Crystal, System, Theory, Remark, Result
clean TiN(100), "reaction Ru(EtCp)2 → C14H17Ru* + H* (by C-H scission, on the surface's metal atoms; Ru(EtCp)2 = bis(ethylcyclopentadienyl)ruthenium) at a full inhibitor layer of phenylphosphonic acid (bound by PhPO3H2 → PC6H6O3* + ½ H2; 4.5 per nm²), 1.78 nm² surface unit cell", optB88-vdW//r2SCAN+rVV10, "not checked against measurements; from a constrained structure, not a true saddle; its electronic state is in doubt", surface reaction barrier starting from the adsorbed state 3.79 eV
OH-terminated amorphous HfO2 (6.7 groups/nm²) with Mo(CO)5* from Mo(CO)6 adsorption (CO given off as the byproduct), "reaction Mo(CO)5* + H2 → Mo(CO)4(H2)* + CO, 1.19 nm² surface unit cell", optB88-vdW//r2SCAN+rVV10, not checked against measurements; one patch of a glass that a learned potential made; the ligand could probably leave far faster unaided, surface reaction barrier starting from the adsorbed state 1.21 eV; TS energy relative to separated reactants 1.08 eV